Computed values

compound, system, functional, remark, result
a-InGaZnO4 with OH coverage of 6.9 nm⁻², "surface Ga atom (bonded to 3 O, and to N of the adsorbate; 1.1 Å below the adsorbate-free surface's top heavy atom) beside intact adsorbed SiH2(NEt2)2, adsorbed at a surface density of 0.43 × 10¹⁴ per cm²", r2SCAN+rVV10, "one small patch, and a learned potential made the glass; the surface is metastable, as it has a lower form; at best metastable, as a reacted form is lower; a bond of the surface opens", minimum Ga–O bond length 1.83 Å; Ga-O bond length (max) 1.89 Å; Ga–N bond length to the adsorbate 1.99 Å
"(010)-oriented β-Ga2O3 with a hydroxylated surface (terminal OH: 5.8 × 10¹⁴ cm⁻², bridging OH: 5.8 × 10¹⁴ cm⁻²)", "surface Ga atom (bonded to 5 O, and to O of the adsorbate; 1.8 Å below the adsorbate-free surface's top heavy atom) beside intact adsorbed MeOH, adsorbed at a surface density of 0.73 × 10¹⁴ per cm²", r2SCAN+rVV10, -, minimum Ga–O bond length 1.91 Å; Ga-O bond length (max) 2.08 Å; Ga–O bond length to the adsorbate 2.13 Å